First-principles data

Formula & Space group & System & Theory & Formation energy [eV per atom] \\
\hline
Cd$_4$Mg$_3$ZnSe$_3$Te$_5$ & Pm & - & GGA-PBEsol & -0.62 \\
ordered SnTe0.5S0.5Se & P2/m & sheet, thickness 1 layer & PET-OMat-S+D3(BJ) (machine-learned potential) & -0.23 \\